Simulation summary

With MACE-MPA-0 (machine-learned potential), we obtain for the neutral Cu vacancy in MgTiCu4 (F-43m) (24-atom cell, μ_i = μ_i(pure element)) a formation enthalpy of 1.1 eV.
With DFT-r2SCAN, we obtain for a neutral N interstitial in Hf5Cu3 (P4/mmm) (32-atom host supercell, Hf-rich regime) (remark: doubtful) a formation enthalpy of -2.6 eV.
Calculations on a neutral Ba vacancy (3-fold site) in Ba2ZnAsSb (P21/m) (30-atom cell, from the pure elements) with DFT-r2SCAN yield a formation enthalpy of 4.9 eV.
Calculations on a neutral Ge vacancy (site 2 of 7) in Sn5Si2Ge7 (R3m) (42-atom cell, from the pure elements) with rev-vdW-DF2 (remark: doubtful: it includes the strain energy of another functional's geometry) yield a formation enthalpy of -0.3 eV.
With DFT-r2SCAN, we obtain for the neutral Ti vacancy (site 2 of 2) in Ti2VRuO6 (R3) (40-atom cell, μ_i = μ_i(pure element)) a formation enthalpy of 3.4 eV.
Calculations on a neutral Se-on-Ni antisite in a sheet of NiSe2 (36-atom cell, Se-rich) with MACE-MPA-0 (machine-learned potential) yield a formation enthalpy of 0.5 eV.
Calculations on a neutral Cu interstitial in K2AcBiSe4 (P2/m) (32-atom cell, μ_i = μ_i(pure element)) with DFT-r2SCAN yield a formation enthalpy of 1.6 eV.
With PET-OMat-S (machine-learned potential), we obtain for a neutral Zr vacancy (site 3 of 3) in Hf2Zr5C7 (R-3m) (42-atom cell, from the pure elements) a formation enthalpy of 8.9 eV.
Calculations on a neutral Hf vacancy in HfTiMoCu (P4mm) (32-atom cell, from the pure elements) with r2SCAN+SOC (remark: doubtful: it includes the strain energy of another functional's geometry) yield a formation enthalpy of 3.5 eV.
Calculations on the neutral Hf vacancy in Hf2IrAl3 (R-3m) (24-atom cell, μ_i = μ_i(pure element)) with DFT (LDA) yield a formation enthalpy of 3.2 eV.
With DFT-r2SCAN, we obtain for the neutral N vacancy (site 3 of 5) in TaWMo3N5 (P3m1) (40-atom cell, μ_i = μ_i(pure element)) (remark: doubtful) a formation enthalpy of 2.3 eV.
Calculations on a neutral native Co interstitial in LaYCo2 (Amm2) (28-atom cell, μ_i = μ_i(pure element)) with optPBE-vdW (remark: doubtful: it includes the strain energy of another functional's geometry) yield a formation enthalpy of 1.6 eV.
With MACE-MPA-0 (machine-learned potential), we obtain for a neutral Ru vacancy (next to 3 Pt and 9 Ru) in Ru5Pt (P-62m) (36-atom cell, Ru-rich) a formation enthalpy of 2.6 eV.
Calculations on a neutral Pt vacancy (site 2 of 3) in Ca2Pt4ZnSi3 (P-4m2) (40-atom cell, from the pure elements) with DFT-HSE06 (remark: doubtful: it includes the strain energy of another functional's geometry) yield a formation enthalpy of 1.8 eV.
Calculations on a neutral Li vacancy in KLiSO4 (P63) (42-atom cell, from the pure elements) with DFT (LDA) (remark: doubtful: it includes the strain energy of another functional's geometry) yield a formation enthalpy of 5.7 eV.
With OFR2, we obtain for neutral antisite Si on the In sublattice in Rh2InSi (P4/mmm) (32-atom cell, μ_i = μ_i(pure element)) (remark: doubtful: it includes the strain energy of another functional's geometry) a formation enthalpy of 1.0 eV.
Calculations on a neutral Cu interstitial in In3Ga2P5 (Imm2) (30-atom cell, from the pure elements) with r2SCAN+D3(BJ)-ATM (remark: doubtful: it includes the strain energy of another functional's geometry) yield a formation enthalpy of 2.1 eV.
With DFT-r2SCAN, we obtain for neutral antisite Se on the S sublattice (next to 3 Zr) in HfZr2S4Se2 (P-3m1) (36-atom cell, μ_i = μ_i(pure element)) (remark: doubtful: it includes the strain energy of another functional's geometry) a formation enthalpy of 0.4 eV.
With DFT-HSE06, we obtain for a neutral Cu interstitial in Mg2TiSiN4 (Pmn2_1) (32-atom cell, μ_i = μ_i(pure element)) (remark: doubtful: it includes the strain energy of another functional's geometry) a formation enthalpy of 5.0 eV.
With DFT-PBEsol, we obtain for the neutral Te vacancy (next to 4 Cd) in Cd3ZnSTe3 (Amm2) (32-atom cell, μ_i = μ_i(pure element)) a formation enthalpy of 1.5 eV.
Calculations on the neutral Pd vacancy (site 1 of 4) in Pd9AuSn2 (P4/mmm) (24-atom cell, μ_i = μ_i(pure element)) with DFT-HSE06 (remark: doubtful: it includes the strain energy of another functional's geometry) yield a formation enthalpy of 1.2 eV.
With optB88-vdW, we obtain for a neutral Te-on-Cd antisite (next to 2 Se and 2 Te) in Cd4ZnSeTe4 (I-4m2) (30-atom cell, from the pure elements) (remark: doubtful: it includes the strain energy of another functional's geometry) a formation enthalpy of 2.6 eV.
With MACE-MPA-0 (machine-learned potential), we obtain for the neutral Se vacancy in TiSnSe2Te2 (P2/m) (24-atom cell, μ_i = μ_i(pure element)) (remark: doubtful: it includes the strain energy of another functional's geometry) a formation enthalpy of 1.1 eV.
With r2SCAN+rVV10, we obtain for a neutral Mo vacancy (site 2 of 2) in Mo2V2S7Se (P3m1) (36-atom cell, from the pure elements) (remark: doubtful: it includes the strain energy of another functional's geometry) a formation enthalpy of 6.6 eV.
With OFR2, we obtain for neutral antisite W on the Al sublattice (site 1 of 3) in WAl3 (Pmm2) (32-atom host supercell, Al-rich regime) (remark: doubtful: it includes the strain energy of another functional's geometry) a formation enthalpy of 1.4 eV.
With vdW-DF2, we obtain for a neutral As vacancy (site 2 of 3) in GaAlAsSb (P1) (36-atom cell, from the pure elements) (remark: doubtful: it includes the strain energy of another functional's geometry) a formation enthalpy of 2.6 eV.
Calculations on the neutral La vacancy (site 3 of 3) in La3Ti4O12 (Amm2) (38-atom cell, μ_i = μ_i(pure element)) with DFT-r2SCAN yield a formation enthalpy of 6.9 eV.
Calculations on a neutral native Sr interstitial in SrRh2O6 (P-31m) (27-atom cell, μ_i = μ_i(pure element)) with AM05 (remark: doubtful: it includes the strain energy of another functional's geometry) yield a formation enthalpy of -3.9 eV.
Calculations on a neutral He interstitial in Ag5Pb2O6 (P-31m) (39-atom cell, μ_i = μ_i(pure element)) with MS-B86bl (remark: doubtful: it includes the strain energy of another functional's geometry) yield a formation enthalpy of 1.1 eV.
Calculations on neutral antisite Pd on the Hf sublattice in HfPd2Au (P4/mmm) (32-atom cell, μ_i = μ_i(pure element)) with r2SCAN+SOC (remark: doubtful: it includes the strain energy of another functional's geometry) yield a formation enthalpy of 1.7 eV.
Calculations on the neutral Ge vacancy (site 1 of 8) in ordered Sn0.375Si0.125Ge0.5 (Cm) (48-atom cell, μ_i = μ_i(pure element)) with DFT-PBEsol (remark: doubtful: a label or description may not fit the structure that was computed) yield a formation enthalpy of 2.4 eV.
With r2SCAN+D3(BJ), we obtain for the neutral Hf vacancy (next to 6 Te) in Hf2TaSe3Te3 (P3m1) (36-atom cell, μ_i = μ_i(pure element)) a formation enthalpy of 4.5 eV.